Calculated properties

When the Cl$_\text{C}$-B$_\text{Si}$ complex in 4H-SiC (4H polytype, charge +1, spin 1/2, on the hexagonal site of C and the quasi-cubic site of Si, about C1 symmetry, nucleus: C with 4 Si at 1.88 to 1.90 Å, 4.4 Å from the atom with the most spin) is calculated with r²SCAN on HSE06 geometries, the integrated spin magnetization in the atom's Voronoi volume is 0.016 electrons.

We ran HSE06 on the Ni$_\text{Zr}$ defect in monoclinic ZrO$_2$ (charge -1, spin 1/2, about C1 symmetry, nucleus: Ni with 6 O at 1.86 to 2.19 Å, part of the defect and with the most spin) and found that its integrated spin magnetization in the atom's Voronoi volume is 1.031 electrons, its site-projected net spin of s character (PAW sphere) is 0.009 electrons, its spin-up minus spin-down p occupation in the atom's PAW sphere is 0.004 electrons and its d contribution to the site's PAW-sphere spin magnetisation is 1.007 electrons.

When the vanadium interstitial neighboring a substitutional Au atom in Si (charge 0, spin 1, about C3v symmetry, nucleus: Si with 4 Si at 2.32 to 2.42 Å and 1 V at 2.51 Å, 2.51 Å from the atom with the most spin, mean of 3 alike) is calculated with DD-PBE0 on HSE06 geometries, the integrated spin magnetization in the atom's Voronoi volume is 0.043 electrons.

When the V$_\text{N}$-Hf$_\text{Si}$ complex in beta-Si$_3$N$_4$ (charge -2, spin 1/2, on the N site with 3 Si at a mean 1.74 Å, about Cs symmetry, nucleus: Si with 4 N at 1.68 to 1.76 Å, 3.06 Å from the atom with the most spin) is calculated with r²SCAN on HSE06 geometries, the integrated spin magnetization in the atom's Voronoi volume is 0.058 electrons.

When the Mn$_\text{Ti}$ defect in antiferrodistortive SrTiO$_3$ (charge 0, spin 3/2, about C1 symmetry, nucleus: Ti with 6 O at 1.87 to 2.04 Å, 3.87 Å from the atom with the most spin, mean of 3 alike) is calculated with HSE06 (remark: some of the distortion may be the host's own; its structure isn't quite that of the measured centre), the integrated spin magnetization in the atom's Voronoi volume is 0.000 electrons, the site-projected net spin of s character (PAW sphere) is -0.001 electrons and the spin-up minus spin-down p occupation in the atom's PAW sphere is -0.001 electrons.

When Pd on Hf's site in monoclinic HfO2 (P21/c) (charge -1, spin 1/2, about C1 symmetry, nucleus: Pd with 6 O at 1.97 to 2.24 Å, part of the defect and with the most spin) is calculated with r²SCAN on HSE06 geometries, the integrated spin magnetization in the atom's Voronoi volume is 0.650 electrons.

When the V$_\text{O}$-F$_\text{O}$ complex in zircon-type HfSiO$_4$ (charge 0, spin 1/2, about Cs symmetry, nucleus: Hf with 1 F at 2.06 Å and 7 O at 2.07 to 2.29 Å, 4.36 Å from the atom with the most spin) is calculated with DD-PBE0 on HSE06 geometries (remark: this charge is never the stable one), the integrated spin magnetization in the atom's Voronoi volume is 0.006 electrons.

When the Y$_\text{Zr}$-C$_\text{O}$ complex in HfZrO$_4$ (Pc) (polar orthorhombic phase, Hf and Zr in alternate (001) planes, charge 0, spin 1/2, on the O site with 2 Hf and 1 Zr at a mean 2.11 Å, about C1 symmetry, nucleus: Y with 7 O at 2.16 to 2.99 Å and 1 C at 2.52 Å, part of the defect, 2.52 Å from the atom with the most spin) is calculated with HSE06 (remark: this charge is never the stable one), the integrated spin magnetization in the atom's Voronoi volume is 0.051 electrons, the site-projected net spin of s character (PAW sphere) is 0.007 electrons, the spin-up minus spin-down p occupation in the atom's PAW sphere is 0.027 electrons, the d contribution to the site's PAW-sphere spin magnetisation is 0.043 electrons and the f-projected spin magnetization within the atom's PAW sphere is 0.006 electrons.

We ran DD-PBE0 on HSE06 geometries on the Ta$_\text{Ga}$ defect in GaAs (charge +1, spin 1/2, about D2d symmetry, nucleus: Ga with 4 As at 2.45 to 2.50 Å, 4.04 Å from the atom with the most spin, mean of 4 alike) and found that its integrated spin magnetization in the atom's Voronoi volume is -0.001 electrons.

When the Mn$_\text{Ga}$-As$_\text{N}$ complex in GaN (charge +1, spin 3/2, about Cs symmetry, nucleus: Ga with 4 N at 1.93 to 1.95 Å, 3.29 Å from the atom with the most spin, mean of 2 alike) is calculated with HSE06, the integrated spin magnetization in the atom's Voronoi volume is 0.011 electrons, the site-projected net spin of s character (PAW sphere) is 0.004 electrons, the spin-up minus spin-down p occupation in the atom's PAW sphere is 0.006 electrons and the d contribution to the site's PAW-sphere spin magnetisation is 0.002 electrons.

We ran DD-PBE0 on HSE06 geometries on Hf on Al's site next to Si on Al's site in alpha-Al2O3 (R-3c) (charge -1, spin 1/2, about C3 symmetry, nucleus: Hf with 6 O at 1.99 to 2.22 Å, part of the defect, 2.66 Å from the atom with the most spin) (remark: this charge is never the stable one) and found that its integrated spin magnetization in the atom's Voronoi volume is 0.042 electrons.

When S on P's site next to S on P's site in zinc-blende GaP (F-43m) (charge +1, spin 1/2, about C2v symmetry, nucleus: Ga with 2 P at 2.39 to 2.40 Å and 2 S at 2.53 Å, with the most spin) is calculated with r²SCAN on HSE06 geometries (remark: this charge is never the stable one), the integrated spin magnetization in the atom's Voronoi volume is 0.305 electrons.

We ran DD-PBE0 on HSE06 geometries on the H$_\text{i}$-Zr$_\text{Al}$ complex in AlN (charge -1, spin 1/2, about Cs symmetry, nucleus: Al with 4 N at 1.83 to 1.91 Å, 5.31 Å from the atom with the most spin) and found that its integrated spin magnetization in the atom's Voronoi volume is 0.005 electrons.

When the V$_\text{Ge}$-In$_\text{Ge}$ complex in Ge (at the measured lattice, charge 0, spin 1/2, about C2h symmetry, nucleus: Ge with 3 Ge at 2.45 to 2.49 Å and 1 In at 2.90 Å, 3.8 Å from the atom with the most spin, mean of 4 alike) is calculated with HSE06 (remark: probably depends on the cell's size; sensitive to the k-mesh), the integrated spin magnetization in the atom's Voronoi volume is 0.033 electrons, the site-projected net spin of s character (PAW sphere) is 0.004 electrons and the spin-up minus spin-down p occupation in the atom's PAW sphere is 0.017 electrons.

When the Mn$_\text{Si}$ defect in sinoite (Si$_2$N$_2$O) (charge -1, spin 2, about C1 symmetry, nucleus: Mn with 1 O at 1.81 Å and 3 N at 1.87 to 1.96 Å, part of the defect and with the most spin) is calculated with PBEsol on HSE06 geometries, the integrated spin magnetization in the atom's Voronoi volume is 3.479 electrons.